tetragonal CoNiSi4 in P4/mmm, no. 123, neutral vacant Co site, 24-atom supercell, referenced to the pure elements by DFT-PBE (remark: doubtful: it includes the strain energy of another functional's geometry) → E_form 2.72 eV
GaScO3 in Cm by PBEsol0 → calculated E_gap 5.36 eV
tetragonal Fe6CoPt in P4/mmm, no. 123, Au substituting for Co, site fraction 1/4 by DFT-PBEsol → N(E) within ~0.4 eV of EF 0.828 states/eV per atom, near-EF spin polarization -42.27 %, net magnetic moment of the simulation cell (spin only) 70.92 μ_B, largest local spin magnetic moment μ_spin 2.705 μ_B
galena (PbS), (110) face, 14.6 Å thick layer by DFT-PBEsol → mean nearest-neighbour distance 2.837 angstrom, film thickness t from the outermost nuclear positions 12.33 angstrom, minimum nearest-neighbour distance 2.775 angstrom
scheelite-type PbWO4 (001) surface, 14.9 Å thick layer by DFT-r2SCAN → ionization energy 7.40 eV
beta-Sn (110) surface, 10.3 Å thick layer by DFT-PBEsol → surface energy γ 0.66 J m⁻²; vs experimental value: Sn (I41/amd): mean surface energy = 0.68 J/m² (at the melting point)
3C-SiC in F-43m, (110) surface, 15.4 Å film, hydrogen-capped by HSE06@PBE → electron affinity (EA) 3.03 eV
Ni3IrGe2Si2 in I4mm by DFT-PBE → cell length a 4.632 angstrom, c 9.808 angstrom, D_calc 8.993 g/cm3, mean nearest-neighbour distance 2.429 angstrom, minimum nearest-neighbour distance 2.397 angstrom
monoclinic W2MoSi6 (100) surface in C2/m, no. 12, 11.7 Å thick layer by DFT-PBEsol → surface energy γ 2.75 J m⁻²
D022 TaGa3, Ge substituting for Ga (site 1 of 2), site fraction 1/27 by DFT-PBEsol → substitution energy E_sub 0.78 eV
AlGaTe2, Pb substituting for Ga in a sheet, 20% Pb by HSE06@PBE (remark: doubtful) → electron affinity (EA) 4.06 eV
orthorhombic TiNiSi2 (100) surface in Pmn21, no. 31, 7.6 Å thick layer by DFT-PBEsol → work function φ 4.35 eV